Simulation summary

With r2SCAN+rVV10, we obtain for Hf0.5Zr0.5O2:(Ca,Ta) in the polar Pca2₁ phase, on 6.25% and 12.5% of cation sites respectively (stress-free, one quasi-random Hf13Zr13Ta4Ca2O64 cell, uniform polarization reversal through the tetragonal structure) (remark: this method missed its lab check; the tetragonal structure is distorted; real films switch at far lower fields) an intrinsic coercive field from the maximum slope of the switching path, forward of 12.9 MV/cm and an intrinsic coercive field from the maximum slope of the switching path, backward of 11.5 MV/cm.

Calculations on polar orthorhombic (Pca21) HfO2 with Gd on 12.5% of the cation sites and compensating vacancies on 3.12% of the O sites ((111) film at +2% biaxial strain, one quasi-random Hf28Gd4O62 cell, uniform polarization reversal with oxygen crossing the cation planes, through Pbcm) with DFT-PBEsol (remark: the same calculation in r2SCAN+rVV10 missed its lab check; real films switch at far lower fields) yield an intrinsic coercive field from the maximum slope of the switching path, forward of 22.0 MV/cm and an intrinsic coercive field from the maximum slope of the switching path, backward of 30.0 MV/cm.

With r2SCAN+rVV10, we obtain for calcium- and silicon-codoped wurtzite Al0.67Sc0.33N, with 8.33% and 8.33% of cation sites occupied, respectively (stress-free, one quasi-random Al24Sc16Si4Ca4N48 cell, uniform polarization reversal through the layered hexagonal structure) (remark: this method missed its lab check; real films switch at far lower fields) an intrinsic coercive field from the maximum slope of the switching path, forward of 15.0 MV/cm and an intrinsic coercive field from the maximum slope of the switching path, backward of 13.6 MV/cm.

With DFT-r2SCAN, we obtain for polar orthorhombic (Pca21) Hf0.5Zr0.5O2 with Ba on 3.12% of the cation sites and compensating vacancies on 1.56% of the O sites ((001) film at +1% biaxial strain, one quasi-random Zr16Hf15BaO63 cell, uniform polarization reversal with oxygen crossing the cation planes, through Pbcm) (remark: the same calculation in r2SCAN+rVV10 missed its lab check; real films switch at far lower fields) an intrinsic coercive field from the maximum slope of the switching path, forward of 17.3 MV/cm and an intrinsic coercive field from the maximum slope of the switching path, backward of 16.9 MV/cm.

With DFT (LDA), we obtain for HfO2:(Y,Ta) in the polar Pca2₁ phase, on 6.25% and 6.25% of cation sites respectively ((001) film at -2% biaxial strain, one quasi-random Hf28Y2Ta2O64 cell, uniform polarization reversal with the polar and spacer layers swapping roles) (remark: the same calculation in r2SCAN+rVV10 missed its lab check; real films switch at far lower fields) an intrinsic coercive field from the maximum slope of the switching path, forward of 16.5 MV/cm and an intrinsic coercive field from the maximum slope of the switching path, backward of 18.0 MV/cm.

With DFT-r2SCAN, we obtain for wz-Al0.75Sc0.25N containing compensating V_cation (2.08% of cation sites) and V_N (2.08% of N sites) (stress-free, one quasi-random Al35Sc12N47 cell, uniform polarization reversal through the layered hexagonal structure) (remark: the same calculation in r2SCAN+rVV10 missed its lab check; real films switch at far lower fields) an intrinsic coercive field from the maximum slope of the switching path, forward of 15.2 MV/cm and an intrinsic coercive field from the maximum slope of the switching path, backward of 16.3 MV/cm.

Calculations on polar orthorhombic (Pca21) HfO2 with Nd on 6.25% of the cation sites and compensating vacancies on 1.56% of the O sites ((111) film at -2% biaxial strain, one quasi-random Hf30Nd2O63 cell, uniform polarization reversal with the polar and spacer layers swapping roles) with DFT (LDA) (remark: the same calculation in r2SCAN+rVV10 missed its lab check; real films switch at far lower fields) yield an intrinsic coercive field from the maximum slope of the switching path, forward of 8.4 MV/cm and an intrinsic coercive field from the maximum slope of the switching path, backward of 8.4 MV/cm.

With DFT-r2SCAN, we obtain for polar orthorhombic (Pca21) Hf0.5Zr0.5O2 with Ca on 3.12% of the cation sites and Ta on 6.25% of the cation sites (stress-free, one quasi-random Zr15Hf14Ta2CaO64 cell, uniform polarization reversal with oxygen crossing the cation planes, through Pbcm) (remark: the same calculation in r2SCAN+rVV10 missed its lab check; real films switch at far lower fields) an intrinsic coercive field from the maximum slope of the switching path, forward of 16.9 MV/cm and an intrinsic coercive field from the maximum slope of the switching path, backward of 17.4 MV/cm.

With DFT (LDA), we obtain for O-deficient orthorhombic Pca2_1 ZrO2 with uncompensated vacancies on 1.56% of the O sites ((111) film at -2% biaxial strain, Zr32O63 cell, uniform polarization reversal through the tetragonal structure) (remark: the same calculation in r2SCAN+rVV10 missed its lab check; real films switch at far lower fields) an intrinsic coercive field from the maximum slope of the switching path, forward of 9.7 MV/cm and an intrinsic coercive field from the maximum slope of the switching path, backward of 9.5 MV/cm.

With DFT (LDA), we obtain for polar orthorhombic (Pca21) HfO2 with Er on 6.25% of the cation sites and compensating vacancies on 1.56% of the O sites ((111) film at 0% biaxial strain, one quasi-random Hf30Er2O63 cell, uniform polarization reversal with oxygen crossing the cation planes, through Pbcm) (remark: the same calculation in r2SCAN+rVV10 missed its lab check; real films switch at far lower fields) an intrinsic coercive field from the maximum slope of the switching path, forward of 20.3 MV/cm and an intrinsic coercive field from the maximum slope of the switching path, backward of 19.1 MV/cm.